Computed values

When Ga3B2P3Sb2 (R3m) is calculated with HSE, the calculated band-gap energy is 0.00 eV.

We ran r²SCAN on a (101)-oriented surface of Nb2Co2In (P4/mbm) (5.6 Å slab) and found that its electronic DOS in a window of about ±0.2 eV centered on the Fermi energy is 0.783 states/eV per atom.

When Sc3RhGaAl2SnGe (Pm) is calculated with r²SCAN, the formation energy per atom is -0.83 eV/atom.

We ran r²SCAN+D3(BJ)-ATM on a (10-10)-oriented surface of Ti2ZnN (P63/mmc) (12.9 Å slab) and found that its calculated band-gap energy is 0.00 eV.

When Pb7S4Se3 (P1) is calculated with GGA-PBEsol, the length of lattice vector a is 4.248 angstrom, the lattice constant b is 4.248 angstrom and the unit cell dimension c is 21.07 angstrom.

We ran PET-MAD-S 1.6 (machine-learned potential) on a neutral Pt-on-In antisite (Pt(In)) in Pt6AgIn (P4/mmm) (32-atom cell, chemical potentials of the pure elements) and found that its energy of formation is 1.74 eV.

When a neutral missing In atom (V(In)) (next to 10 Ag and 2 Sb) in Ag10In3SnSb2 (Pm) (periodic cell with 32 atoms) is calculated with r²SCAN, the mean outward NN displacement Δr around the defect is -0.080 angstrom and the maximum displacement of a host atom from its unrelaxed position is 0.182 angstrom.

We ran GGA-PBEsol on the (100) surface of CdSn4Te5 (I4/mmm) (8.8 Å film) and found that its ionization energy is 4.45 eV.